Simulation summary

With DFT-LDA, we obtain for InGa₂Sb₃ (I4̄m2, No. 119) (+2.4% biaxial strain in the (100) plane) a theoretical E_gap of 0.00 eV. Calculations on BaHgPb (C2/m, No. 12) (+4.5% biaxial strain in the (001) plane) with DFT (PBE) yield a theoretical E_gap of 0.00 eV. With DFT (PBEsol), we obtain for a free-standing 2D crystal of Bi₅SbSeTe₈ (+1.5% uniaxial strain along a shortest lattice vector, other dimensions held) a theoretical E_gap of 0.67 eV. With DFT (PBEsol), we obtain for InAl3O6 (R3) a theoretical E_gap of 3.42 eV. With DFT (PBE), we obtain for In₆As₃SbP₂ (P31m, No. 157) (-2% uniaxial strain along [0001]) (remark: doubtful: the gap is so narrow that the bands may be crossed or inverted) a theoretical E_gap of 0.07 eV. Calculations on Li2TaNbO6 (R-3) (+0.75% uniaxial strain along [0001]) with HSE06@PBE yield a theoretical E_gap of 4.70 eV. With DFT (PBEsol), we obtain for Sc2InGa2N5 (Immm) a theoretical E_gap of 1.20 eV. With HSE06@PBE, we obtain for Zr2GeSiO8 (I-4) a theoretical E_gap of 6.03 eV.